Calculated properties

compound; space group; case; theory; remark; result; lab value
SiC; P3m1; -2% uniaxial strain along [1-100]; mBJ; -; "strong-absorption onset (α = 10 μm⁻¹) 5.561 eV; reflectance at 589 nm 18.59 %; 589 nm refractive index 2.516; extinction coefficient k at 589 nm 0.000; 193 nm refractive index 3.756; extinction coefficient k at 193 nm 0.710"; unstrained SiC (4H, P63mc): refractive index = 2.64 (at 600 nm)
NiPtSe2; Pnnm; -; MACE-MPA-0 (machine-learned potential); doubtful: it relaxed to a cell whose proportions differ from the given one's by over 8%; formation energy -0.16 eV per atom; -
Sc₄PTe₄; No. 87; -; GGA-PBEsol; -; calculated bandgap energy 0.00 eV; -
Pb₂SnHg₃As₃Sb₃; No. 8; -; PET-MAD-S 1.6 (machine-learned potential); -; minimum optical phonon frequency ω_min at the Γ point (imaginary modes negative) 25.03 cm⁻¹; -
YLaO₂Te; No. 107; -; SevenNet-0 (machine-learned potential); -; formation energy -3.01 eV per atom; -
PtRu₆Rh; No. 187; -; HSE; -; K0 350 GPa; -
SiSn; P63mc; +3% biaxial strain in the (0001) plane; r²SCAN; -; cell volume per atom 28.6 Å^3/atom; -
NiCo₂MoSi₅; No. 8; -; LDA; doubtful: it includes the strain energy of another functional's geometry; formation energy -0.50 eV per atom; -
Ti₂Se₃Te; No. 187; +2.4% [0001] uniaxial strain; rSCAN; -; D(E) averaged from about 0.4 eV below to about 0.4 eV above EF 0.543 states/eV per atom; -
Sc₂Rb₂Sb₂S; No. 139; -; PET-MAD-S 1.6 (machine-learned potential); -; K0 29 GPa; -
Ba2GaVO6; Fm-3m; -; GGA-PBEsol; without LO-TO splitting; top zone-centre optical mode 723 cm⁻¹; -
CdIn₂ZnF₆; No. 123; P = 3 GPa; mBEEF; -; calculated direct gap Eg,dir 3.496 eV; -
K2NiF4-type Ca₂GeO₄; No. 139; biaxial ε∥ = +0.75%, (100) plane; GGA-PBEsol; -; calculated direct gap Eg,dir 3.622 eV; -
GeSnSTe; I-4m2; -; PET-OMat-S (machine-learned potential); without LO-TO splitting; top zone-centre optical mode 185 cm⁻¹; -
Co₄Ti₃; No. 139; -; r²SCAN; -; "single-crystal elastic constant C13 106.3 GPa; single-crystal elastic constant C33 247.1 GPa; single-crystal elastic constant C44 99.15 GPa; highest spin moment of any atom 1.715 μB; Poisson's ratio from the Hill-averaged bulk and shear moduli 0.263; vL (polycrystal) 6.331 km/s"; -
SrMoTeO6; P312; -; DD-r2SCANH; -; calculated bandgap energy 1.80 eV; -
Y2Cr2B3; C2/m; -; HSE; doubtful: it includes the strain energy of another functional's geometry; formation energy 0.14 eV per atom; -
Mn2STe; Pmc21; on the lattice of Mg2STe; r²SCAN; -; net magnetic moment μ 2.50 μ_B/atom; -
SnCdBeO₄; No. 113; -; GGA-PBEsol; -; electron effective mass 0.12 m0; -
Ni₅Pt₆Pd; No. 71; -; PET-OMat-S (machine-learned potential); -; cell volume per atom 13.7 Å^3/atom; -
Al₃Cu₂CoTiScLi; No. 6; -; r²SCAN; -; "D(E) averaged from about 0.2 eV below to about 0.2 eV above EF 0.608 states/eV per atom; Hill-averaged shear modulus GH 51.89 GPa; polycrystalline Young's modulus (Hill) 133.6 GPa; Poisson's ratio from the Hill-averaged bulk and shear moduli 0.288; vL (polycrystal) 6.105 km/s; transverse sound velocity vt of the polycrystalline aggregate 3.333 km/s"; -
ZnCaBaSe₃; No. 11; -; GGA-PBEsol; -; cell volume per atom 26.5 Å^3/atom; -
Cd2Hg3S3Se2; R-3m; -; MACE-MPA-0 (machine-learned potential); -; minimum optical phonon frequency ω_min at the Γ point (imaginary modes negative) -95.71 cm⁻¹; -
Ag₃NiCo₃Ru; No. 1; ordered, space group P1, 47% unlike pairs; GGA-PBEsol; -; "D(E) averaged from about 0.4 eV below to about 0.4 eV above EF 1.079 states/eV per atom; spin polarization P close to the Fermi level -52.18 %; highest spin moment of any atom 1.815 μB; E_rel (reference: P1 ordering, 40% unlike pairs) 9.207 meV atom⁻¹"; -
SnCr₆P; No. 200; -; vdW-DF-cx; -; formation energy 0.01 eV per atom; -
GeSiO₄; No. 43; uniaxial strain ∥ [001]: +3%, transverse dimensions constant; rigid-ion Morse (force field); -; "strain energy 6.461 meV atom⁻¹; uniaxial stress (tension positive) 4.476 GPa"; -
double perovskite Sr2AlTaO6; Fm-3m; -; GGA-PBEsol; -; median optical transition energy 8.931 eV; -
C₂₀H₁₄S₂; No. 14; P = 3 GPa; HSE06+D3; -; calculated direct gap Eg,dir 1.519 eV; -
PdCo₃; No. 59; fixed Co₃Ni cell; r²SCAN; -; "D(E) averaged from about 0.2 eV below to about 0.2 eV above EF 0.485 states/eV per atom; spin polarization P close to the Fermi level -52.88 %; highest spin moment of any atom 1.851 μB"; -
TaNbW2Co8; P3m1; -; r²SCAN; -; "D(E) averaged from about 0.4 eV below to about 0.4 eV above EF 1.394 states/eV per atom; Hill-averaged shear modulus GH 133.2 GPa; polycrystalline Young's modulus (Hill) 346.3 GPa; single-crystal elastic constant C11 505.1 GPa; single-crystal elastic constant C12 192.5 GPa; single-crystal elastic constant C13 175.2 GPa"; -
HfZr3Pb2As2; P-3m1; P-3m1 order with 0% unlike pairs; PET-OMat-S (machine-learned potential); -; cell volume per atom 23.0 Å^3/atom; -
PtFe₇; No. 65; -; GGA-PBEsol; -; cell volume per atom 11.7 Å^3/atom; -